Within r2SCAN+rVV10, a surface O atom (bonded to Ga and In, and to Al of the adsorbate; 0.2 Å below the adsorbate-free surface's top heavy atom) beside reacted AlMe3 (split into C2H6Al (on O and Zn) and CH3 (on In)) on bare, unpassivated amorphous InGaZnO4 (at a coverage of 0.86/nm²) (remark: one small patch, and a learned potential made the glass; other products may be lower) is found to have an O-Ga bond distance of 1.85 Å, an O-In bond distance of 2.19 Å and an O–Al(ads) bond length of 1.80 Å.